Simulation summary

the aqueous oxidation of the Ge-Si bond of GeH3-SiH3 (a cluster model of SiGe) by peracetic acid, 3 further explicit waters, etchant at 1 mol/L, an alternative to the lowest path found, multistep oxidation by LC-ωPBE-D3(BJ)/SMD//B3LYP-D4 (remark: this method missed its lab check; ωB97M-V's barriers for Ge and SiGe are far above those from measured etch rates) => overall free-energy barrier ΔG‡ (25 °C, largest climb from the reactants or any earlier minimum) 137.7 kJ/mol
monoclinic hafnium dioxide in P2₁/c, P(O), on the O site with 4 Hf neighbours at a mean 2.20 Å, net spin 0 μB at charge +5 and 1 μB at charge +4, in a metastable form at charge +5 by HISS (remark: it has rearranged away from the named sites; one charge is never the lowest (negative U); an unsure charge correction; this method missed its lab check) => (5+/4+) transition level above the valence band 2.78 eV, (5+/4+) transition level below the conduction band 3.80 eV
Si-O bond breaking by HF + H₃O⁺ (aqueous, SiO_xN_y cluster model Si(NHSiH₃)(OSiH₃)(OH)-OSiH₃), 3 further explicit waters, etchant at 1 mol/L, its parts already together, associative path by LC-ωPBE-D3(BJ)/SMD//B3LYP-D4 (remark: this method missed its lab check; the change with temperature is unreliable) => log₁₀(k_TST/s⁻¹) per bond (80 °C, [preassociated etchant] = 1 M) 5.9
anatase modification of TiO₂, (001) film at -3% biaxial strain, space group I41/amd by DD-PBE0 on r²SCAN+rVV10 geometries (remark: not checked against measurements) => calculated band gap 3.85 eV
water-solvated [Ni(H₃SiO₄)(OH)(H₂O)₄] complex, octahedral, triplet, ligand bound by 1 O, protonated at O ×3; ligand, in any protonation state: silicate by ωB97M-V/SMD//B3LYP-D4 with no outer waters => E(HOMO) -9.468 eV, lowest unoccupied molecular orbital (LUMO) energy (state may be diffuse) 0.507 eV, solvation free energy (continuum model) -203.8 kJ/mol, dipole moment μ 12.01 D
amorphous In-Ga-Zn oxide (In:Ga:Zn = 1:3:2), defect-free by HSE06 on r²SCAN geometries (remark: such values missed their lab check; a learned potential made the glass) => mean absolute ¹⁷O quadrupolar coupling constant C_Q averaged over 6 quenched samples 4.38 MHz, smallest site-averaged ¹⁷O C_Q magnitude among 6 quenched models 4.05 MHz, maximum over 6 quenched structures of the average absolute quadrupolar coupling C_Q for ¹⁷O 4.60 MHz, scatter (1σ) of the mean size of the quadrupole coupling C_Q of ¹⁷O (over 6 quenched samples) 0.18 MHz, mean size of the quadrupole coupling C_Q of ⁶⁷Zn (mean over 6 quenched samples) 22.4 MHz, mean size of the quadrupole coupling C_Q of ⁶⁷Zn (lowest of 6 quenched samples) 20.6 MHz
orthorhombic Pca2₁ ZrO₂, (001) film at +3% biaxial strain by r²SCAN+rVV10 => effective CN of Zr 6.4, mean interatomic distance from Zr to its bonded neighbors 2.158 Å, effective CN of O 3.3, mean interatomic distance from O to its bonded neighbors 2.159 Å
cyclo[CCCH2CHCCCHCH] adsorbed on Al/Ir-terminated IrAl(110) by optB88-vdW//rev-vdW-DF2 (remark: the same calculation in rev-vdW-DF2 missed its lab check) => ΔE_f [CH₄(g)/H₂(g) reference] 9.63 eV
clean Co(0001), bis(ethylcyclopentadienyl)ruthenium adsorbed on a full inhibitor layer of (dimethylamino)trimethylsilane (bound by SiMe3(NMe2) → SiC5H14N* + ½ H2; 2.0 per nm²), less one molecule per cell,, 1.47 nm² cell by r²SCAN+rVV10 (remark: not checked against measurements) => ΔE_ads for the molecularly adsorbed state (negative = stable) -1.28 eV
formation of the CF₂⁺/C₂F₃⁻ ion pair in electron collisions with free CF₂CFCF₂ molecules, parent molecule: pentafluoroallyl radical by PBE0-D3(BJ)//ωB97X-D3(BJ) (remark: not checked against measurements) => 0 K thermochemical limit for the reaction 12.57 eV
SiHCl3 adsorbed on Si/Ti-terminated C54-TiSi2(131) (axes a < b < c) by detailed balance with unit sticking on optB88-vdW//rev-vdW-DF2 (remark: the same calculation in rev-vdW-DF2 missed its lab check on binding energies) => log10 k_des (s⁻¹) at 200 °C 5.9, log10 k_des (s⁻¹) at 300 °C 7.7, log10 k_des (s⁻¹) at 400 °C 8.9
amorphous InGaZnO4, one H2O molecule, at one cell's bottleneck, centred 1.65 Å from the nearest atom of the undisturbed glass, closest contact H to O 1.35 Å, at the transition state by r²SCAN+rVV10 (remark: a learned potential made the glass; bonds of the glass change; for the intact gas, which may also react with the glass; the gas reacts beyond the saddle) => net charge of the molecule from Bader analysis -0.05 e, largest bond distance within the molecule 1.064 Å, Δr_max of the host atoms 0.94 Å, strain energy E_strain of the host glass 2.07 eV